First-principles data

| formula | space group | system | method | result |
|---|---|---|---|---|
| NiCuAl2 | P4/mmm | using the NiPtAl2 cell parameters | r2SCAN meta-GGA | magnetic moment 0.00 μ_B/atom |
| Ca3BiBrCl2 | P4/mmm | - | GGA-PBEsol | mean atomic volume 30.7 Å3/atom |